Calculated properties

Task: estimate the r²SCAN+rVV10 result for a free-standing (001) film of 6 cation layers cut from polar orthorhombic (Pca21) HfO2 (polar axis c, at +3% biaxial strain, with 1 × (OH⁻ added on the positive face and H⁺ added on the negative face) per 28 Å² cell) (remark: not checked against measurements).
Answer: cation interlayer distance d_1,2, counted from the positive polar face 2.336 Å, cation interlayer distance d_2,3, counted from the positive polar face 2.441 Å, cation interlayer distance d_3,4, counted from the positive polar face 2.446 Å, cation interlayer distance d_4,5, counted from the positive polar face 2.507 Å and cation interlayer distance d_5,6, counted from the positive polar face 2.419 Å